Simulation summary

α-cristobalite SiO2(101) with 4.9 single silanols per nm², those unreacted O-H bonds that were held in place (5 per cell) around the step O-H* + Hf(MeCp)2Me(OMe) → O-Hf(MeCp)2(OMe)* + CH4, 1.6 nm² cell by finite-field PBEsol (remark: not checked against measurements; another conformer than in r2SCAN+rVV10; the product may have lower forms; each bond is taken as a local mode) => summed infrared intensity of their stretches (after the step, field normal to the surface) 26 km/mol